First-principles data

Formula	Case	Functional	Remark	Lowest harmonic frequency in the band [cm-1]	Harmonic wave number of the uppermost mode in the band [cm-1]	Vibrational wavenumber (harmonic, probing field normal to the surface) [cm-1]	Infrared absorption wavenumber (harmonic approx., in-plane field) [cm-1]
α-cristobalite SiO₂(101) surface with 4.9 single silanol groups per nm²	band of the Si-O stretch of OH bonded to Si (mixed with the bend of OH bonded to Si; motion of the slab's own bonds; 6 modes per cell) at the reacting site before the step La-O-H* + HfCl4 → La-O-HfCl3* + HCl (earlier: LaCp3 binds at O-H and loses Cp as CpH, then H2O replaces the grafted group's Cp with OH, releasing CpH (twice)), simulation cell of 1.6 nm²	r2SCAN+rVV10	such values missed their lab check in r2SCAN+rVV10; other bonds also changed, which the equation doesn't show	864	924	920	876